Computed values

We ran LAK on r2SCAN geometries on an O atom (bonded to 3 In and 1 Zn; 3.32 Å from the defect) at an O vacancy (charge 0; the missing O was bonded to 1 In and 3 Zn; nearest metals In at 1.5 Å, Zn at 1.7 Å, Zn at 2.4 Å, Zn at 2.4 Å and In at 3.4 Å) in indium zinc oxide (amorphous, 1 In per 1 Zn) (remark: such values missed their lab check; a learned potential made the glass) and found that its ¹⁷O NMR quadrupolar coupling parameter C_Q is -1.88 MHz.

We ran r²SCAN on C on Al's site next to interstitial O in alpha-Al2O3 (R-3c) (charge -1) (remark: such values missed their lab check, which had only other elements) and found that its Al 2p BE shift vs. defect-free bulk in the initial-state approximation (single atom 3.2 Å from the defect centre, higher-valued of 2 environments at this distance) is 0.12 eV.

When the ligand transfer F* + Al(CH3)3 → CH3* + AlF(CH3)2, which hands CH3 to a top Si atom (originally bonded to 3 N and 1 F) on β-Si₃N₄(0001) (θ_F = 6.0 nm⁻², θ_NH = 6.0 nm⁻²) (simulation cell with a 1.50 nm² cross-section parallel to the surface) is calculated with RPBE//r2SCAN+rVV10 (remark: not checked against measurements), the adsorption energy E_ads prior to reaction, with negative values for exothermic adsorption is 0.17 eV, the ΔE (separated reactants → separated products) is -0.29 eV, the ΔE from separated reactants to adsorbed products, prior to desorption is -0.05 eV and the reaction energy of the product desorption step is -0.24 eV.

When the removal of one surface atom as H2S(g) on monolayer MoS₂ + 2.9 H/nm² adsorbed (simulation cell with a 1.40 nm² cross-section parallel to the surface) is calculated with HSE06//r2SCAN+rVV10 (remark: not checked against measurements; an upper bound), the ΔE_rem (minimum over sites found, any ligands supplied by the surface) is -2.97 eV.

When gaseous Al(Me-amd) (name: (N,N'-dimethylacetamidinato)aluminium) is calculated with binary-encounter-Bethe (BEB) theory on Hartree-Fock orbitals with an ωB97M-V threshold (remark: not checked against measurements), the peak electron-impact TICS is 17.3 Å² and the peak position of the electron-impact ionization cross section is 69 eV.

We ran r2SCAN + SOC + Boltzmann transport with a constant relaxation time on hexagonal AuCdLa (P-62m) (at the r2SCAN equilibrium geometry) (remark: the same calculation in r2SCAN missed its lab check on Hall coefficients for a constant mean free path; a component's sign depends on the scattering that is assumed) and found that its weak-field ordinary Hall coefficient at 295 K with the magnetic field along the a axis is 1.86 ×10⁻¹⁰ m³/C, its ordinary Hall coefficient R0 in the low-field limit (T = 295 K, H ∥ c, negative for electrons) is 8.56 ×10⁻¹⁰ m³/C and its directionally averaged low-field Hall coefficient R0 at T = 295 K is 4.09 ×10⁻¹⁰ m³/C.

When the reactant complex of the gas-phase ligand exchange AlF3 + Al(CH3)2Cl → AlClF2 + Al(CH3)2F (singlet) is calculated with ωB97X-D3(BJ), the distance between the Al and F atoms that become bonded in the reaction is 1.82 Å and the Mayer bond order of the Al–F bond formed in the reaction is 0.57.

We ran DD-RSH-CAM on Ru at an interstitial site (Ruᵢ) in orthorhombic zirconium oxide (ZrO₂) (Pca2₁) (remark: a lower state may be missing; this method missed its lab check on levels) and found that its ZPL (e⁻ capture at q = +3) is 4.01 eV, its lattice relaxation energy for electron capture by the +3 charge state is 0.93 eV, its mean phonon energy Eph for capture of an electron by the +3 charge state is 75 meV, its lower bound on the HR factor for electron capture at charge +3 is 12.4, its classical nonradiative multiphonon (NMP) barrier for electron capture in charge state +3 is 2.57 eV and its PL peak position for radiative electron capture by the +3 charge state is 3.09 eV.

When the reaction Ga-O-H* + HfCl4 → Ga-O-HfCl3* + HCl (next cycle's ligand exchange; following O-H* + GaMe3 → O-GaMe2* + CH4 and then O-GaMe2* + H2O → O-GaMe(OH)* + CH4 and then O-GaMe(OH)* + H2O → O-Ga(OH)2* + CH4; the grafted Ga is bonded to one O and one OH of the surface) on SiO₂(101) surface (α-cristobalite) bearing 4.9 OH/nm² as single silanols (cell cross-section 1.63 nm² parallel to the surface) is calculated with rev-vdW-DF2//r2SCAN+rVV10 (remark: r2SCAN+rVV10 missed its lab check on barriers), the transition-state energy relative to the adsorbed state is 0.96 eV, the ETS − E(separated reactants) is -0.53 eV, the ΔE‡_rev (adsorbed products) is 0.01 eV and the effective energy barrier including the desorption step (largest climb from any state to any later state) is 1.20 eV.

When La at the Ga position (La(Ga)) in monoclinic ordered Ga₀.₁₂₅Al₀.₈₇₅N (Cm) (alloy with an ordered atomic arrangement) is calculated with DD-RSH-CAM, the ZPL (e⁻ capture at q = +1) is 4.75 eV, the lattice relaxation energy for electron capture by the +1 charge state is 0.74 eV, the mean phonon energy Eph for capture of an electron by the +1 charge state is 72 meV, the lower bound on the HR factor for electron capture at charge +1 is 10.3, the classical nonradiative multiphonon (NMP) barrier for electron capture in charge state +1 is 5.48 eV and the PL peak position for radiative electron capture by the +1 charge state is 4.01 eV.

We ran r2SCAN with semicore states on a Ga atom (bonded to 4 O at 1.79 to 1.93 Å) in amorphous InGaZnO_x (In/Ga/Zn molar ratio 1/3/6) (pristine structure from quench run 2) (remark: such values missed their lab check; a learned potential made the glass; the sign means little, as η is near 1) and found that its gallium-71 quadrupolar coupling C_Q is 27.7 MHz.

We ran harmonic transition-state theory on r2SCAN+rVV10//rev-vdW-DF2 on the reaction TiCl4* + Si* → TiCl3* + SiCl* on Si-terminated C54-TiSi2(111) precovered with 8.8 Si per nm² (1.36 nm² of surface per periodic cell) (remark: the same calculation in rev-vdW-DF2 missed its lab check on clean surfaces' barriers; the barrier may be too low, as DFT didn't follow the whole path; DFT didn't follow the whole path; may be too fast, as any rise to the separated fragments isn't counted) and found that its base-10 logarithm of the per-site forward rate constant in s⁻¹ at 200 °C and unit coverages is 11.0, its base-10 logarithm of the per-site forward rate constant in s⁻¹ at 300 °C and unit coverages is 11.2 and its base-10 logarithm of the per-site forward rate constant in s⁻¹ at 400 °C and unit coverages is 11.3.